First-principles data

Within ωB97X-D3(BJ), gaseous InF(OH)2 (name: fluorodihydroxoindium) is found to have a zero-point energy of 0.767 eV, a lowest harmonic wavenumber of 116 cm-1 and a highest harmonic wavenumber of 3883 cm-1.
Within ωB97X-D3(BJ), gaseous SiBr(OMe)⁻ (doublet, anion of: bromo(methoxo)silicon) is found to have a zero-point energy of 1.162 eV, a lowest harmonic wavenumber of 91 cm-1 and a highest harmonic wavenumber of 3071 cm-1.
Within ωB97X-D3(BJ), gaseous n-C3F7OCH3⁻ (doublet, in loosely held pieces, anion of: heptafluoropropyl methyl ether) is found to have a zero-point energy of 1.958 eV.
gaseous Ru(allyl)2(CO)⁺ (doublet, cation of: bis(allyl)(carbonyl)ruthenium) was studied in ωB97X-D3(BJ), where its zero-point energy equals 4.179 eV.
gaseous Ta(NH2)2⁻ (triplet, anion of: diamidotantalum) was studied in ωB97X-D3(BJ), where its zero-point energy equals 1.253 eV, its lowest harmonic wavenumber equals 103 cm-1 and its highest harmonic wavenumber equals 3670 cm-1.
gaseous TiCp(OMe)3⁺ (doublet, cation of: (cyclopentadienyl)trimethoxotitanium) was studied in ωB97X-D3(BJ), where its zero-point energy equals 5.686 eV.
gaseous Ni(CO)3(CNMe)⁻ (doublet, anion of: tricarbonyl(methyl isocyanide)nickel) was studied in ωB97X-D3(BJ) (remark: the ion is at best metastable), where its zero-point energy equals 1.885 eV.
gaseous c-C3F6 (name: hexafluorocyclopropane) was studied in ωB97X-D3(BJ), where its zero-point energy equals 0.943 eV.
gaseous AcOH⁺ (doublet, cation of: acetic acid) was studied in ωB97X-D3(BJ), where its zero-point energy equals 1.644 eV, its lowest harmonic wavenumber equals 114 cm-1 and its highest harmonic wavenumber equals 3678 cm-1.
gaseous ZrF4(PH3)⁻ (doublet, anion of: tetrafluoro(phosphine)zirconium) was studied in ωB97X-D3(BJ), where its zero-point energy equals 0.887 eV.
gaseous Sc(OH)2⁺ (singlet, cation of: dihydroxoscandium) was studied in ωB97X-D3(BJ), where its zero-point energy equals 0.717 eV, its lowest harmonic wavenumber equals 154 cm-1 and its highest harmonic wavenumber equals 3910 cm-1.
Within ωB97X-D3(BJ), gaseous Ti(NEt2)2 (name: bis(diethylamido)titanium) is found to have a zero-point energy of 7.551 eV.
gaseous BrNO⁺ (doublet, cation of: nitrosyl bromide) was studied in ωB97X-D3(BJ), where its zero-point energy equals 0.175 eV.
gaseous SnF2(OH) (name: difluoro(hydroxo)tin) was studied in ωB97X-D3(BJ), where its zero-point energy equals 0.449 eV, its lowest harmonic wavenumber equals 119 cm-1 and its highest harmonic wavenumber equals 3858 cm-1.
Within ωB97X-D3(BJ), gaseous Zr(MeCp)Me(OMe) (name: methoxo(methyl)(methylcyclopentadienyl)zirconium) is found to have a zero-point energy of 5.112 eV.
Within ωB97X-D3(BJ), gaseous MgCl(OMe)⁻ (doublet, anion of: chloro(methoxo)magnesium) is found to have a zero-point energy of 1.128 eV, a lowest harmonic wavenumber of 70 cm-1 and a highest harmonic wavenumber of 2953 cm-1.
gaseous BClBr⁻ (singlet, anion of: bromochloroboron) was studied in ωB97X-D3(BJ), where its zero-point energy equals 0.072 eV.
Within ωB97X-D3(BJ), gaseous CH3CF2CH3 (name: 2,2-difluoropropane) is found to have a zero-point energy of 2.404 eV.
Within ωB97X-D3(BJ), gaseous Mo(C6H6)(CO)3⁻ (doublet, anion of: (benzene)tricarbonylmolybdenum) is found to have a zero-point energy of 3.379 eV.
gaseous CH2Br⁺ (singlet, cation of: bromomethyl radical) was studied in ωB97X-D3(BJ), where its zero-point energy equals 0.674 eV.
gaseous NbCl (name: niobium monochloride) was studied in ωB97X-D3(BJ), where its zero-point energy equals 0.024 eV and its harmonic wavenumber equals 394 cm-1.
gaseous AlH(OSiMe3)⁻ (singlet, anion of: hydrido(trimethylsiloxo)aluminium) was studied in ωB97X-D3(BJ), where its zero-point energy equals 3.278 eV.
Within ωB97X-D3(BJ), gaseous MoI2 (name: molybdenum diiodide) is found to have a zero-point energy of 0.033 eV.
Within ωB97X-D3(BJ), gaseous MgEt2 (name: diethylmagnesium) is found to have a zero-point energy of 3.476 eV.